{"compound": "fluorinated rutile TiO2(110), with 5.2 terminal F and 5.2 bridging F per nm²", "system": "etch step *TiF2 + HF(g) → *TiF2-F + H (on 1 O) (HF splitting its H-F bond), at a site where one Ti atom starts bonded to O at 1.86, O at 1.90, O at 1.90, O at 2.02, F at 1.97, F at 1.97 Å, 1.15 nm² cell", "method": "ωB97M-V//r2SCAN+rVV10", "remark": "not checked against measurements; other bonds change too; sensitive to the slab's thickness; the surface is metastable, as it has a lower form", "net energy change ΔE from infinitely separated reactants to the lowest-energy product structure found for the same dissociation (whether or not bonded as in the equation) [eV]": -1.05}